DFT results

Formula	Space group	System	Method	Result
TaSnS2Se2	P-3m1	neutral Se vacancy, 24-atom cell	rev-vdW-DF2	density of states N(E) averaged over approximately EF ± 0.4 eV 0.281 states/eV per atom
Ge1 S2 Sc3	P-3m1	-	HSE06	compression modulus 90 GPa
lead tantalum oxide Pb2Ta15O32	R-3	-	MACE-MPA-0 (machine-learned potential)	enthalpy of formation -2.7 eV atom⁻¹
Cu1 N2 P1	I-42d	Ni_{Cu}, 1 of 16 replaced	LDA	net magnetic moment of the simulation cell (spin only) 1 Bohr magnetons; maximum atom-resolved spin moment 0.793 Bohr magnetons